## adsorbed Rh monomer at a type-B step (triangular microfacet) on Ag(111)
transition-state theory on RPBE with r2SCAN+rVV10's prefactor results
remark: the same calculation in r2SCAN+rVV10 missed its lab check on barriers; the adatom is metastable, as it's lower once it enters or rearranges the surface
interlayer mass-transport rate per path, hopping mechanism, downward, at 25 °C: 39 s⁻¹
interlayer mass-transport rate per path, hopping mechanism, downward, at 100 °C: 5500 s⁻¹
interlayer mass-transport rate per path, hopping mechanism, downward, at 250 °C: 1.6e+06 s⁻¹
interlayer mass-transport rate per path, hopping mechanism, downward, at 400 °C: 3.6e+07 s⁻¹

## single Ag atom adsorbed at an A-type, square-microfaceted step of Cu(111)
transition-state theory on PBEsol with r2SCAN+rVV10's prefactor results
remark: the same calculation in r2SCAN+rVV10 missed its lab check on barriers
interlayer mass-transport rate per path, hopping mechanism, downward, at 25 °C: 1100 s⁻¹
interlayer mass-transport rate per path, hopping mechanism, downward, at 100 °C: 75000 s⁻¹
interlayer mass-transport rate per path, hopping mechanism, downward, at 250 °C: 8.9e+06 s⁻¹
interlayer mass-transport rate per path, hopping mechanism, downward, at 400 °C: 1.3e+08 s⁻¹

## a single In adatom at a B step (with a triangular microfacet) of Al(111)
transition-state theory on PBEsol with r2SCAN+rVV10's prefactor results
remark: the same calculation in r2SCAN+rVV10 missed its lab check on barriers
interlayer mass-transport rate per path, hopping mechanism, downward, at 25 °C: 1.2e+09 s⁻¹
interlayer mass-transport rate per path, hopping mechanism, downward, at 100 °C: 4.2e+09 s⁻¹
interlayer mass-transport rate per path, hopping mechanism, downward, at 250 °C: 1.7e+10 s⁻¹

## single Zr adatom at a close-packed step on vicinal Pt(100)
transition-state theory on RPBE with r2SCAN+rVV10's prefactor results
remark: the same calculation in r2SCAN+rVV10 missed its lab check on barriers; the adatom is metastable, as it's lower once it enters or rearranges the surface
interlayer mass-transport rate per path, hopping mechanism, downward, at 25 °C: 1.6e-15 s⁻¹
interlayer mass-transport rate per path, hopping mechanism, downward, at 100 °C: 4.9e-10 s⁻¹
interlayer mass-transport rate per path, hopping mechanism, downward, at 250 °C: 0.00083 s⁻¹
interlayer mass-transport rate per path, hopping mechanism, downward, at 400 °C: 2.4 s⁻¹